{"formula": "Re₂Nb₃TiB₄", "sg": "Cmcm", "xc": "r2SCAN", "incompressibility [GPa]": 292}
{"formula": "Au₅Os₄Re₅Hf₁₂", "sg": "P4/mmm", "xc": "r2SCAN", "incompressibility [GPa]": 203}
{"formula": "wurtzite-derived Zn₂PN₃", "xc": "r2SCAN", "incompressibility [GPa]": 195}
{"formula": "Cu₃BiSe₄", "sg": "I4̄2m", "xc": "r2SCAN", "incompressibility [GPa]": 64}
{"formula": "BeZn₃O₄", "sg": "Pmn2₁", "xc": "r²SCAN+rVV10", "incompressibility [GPa]": 169}
{"formula": "Zn₂₃Pt₈Ca", "sg": "P4/mmm", "xc": "PBEsol", "incompressibility [GPa]": 142}
{"formula": "HfTiIr6", "sg": "Fm-3m", "xc": "r2SCAN", "incompressibility [GPa]": 309}
{"formula": "PdAl4F15", "sg": "C2", "xc": "r2SCAN", "incompressibility [GPa]": 50}
{"formula": "CsBa2AgHg2Te2Se2F2", "sg": "Cm", "xc": "r²SCAN+rVV10", "incompressibility [GPa]": 30}
{"formula": "CsMg4As3", "sg": "P4/mmm", "xc": "r2SCAN", "incompressibility [GPa]": 30}
{"formula": "AgTm₆Te₂", "sg": "P6̄2m", "xc": "PBEsol", "incompressibility [GPa]": 68}
{"formula": "W₂NiLa₆O₁₃Cl₅", "sg": "P1̄", "xc": "r²SCAN+rVV10", "incompressibility [GPa]": 103}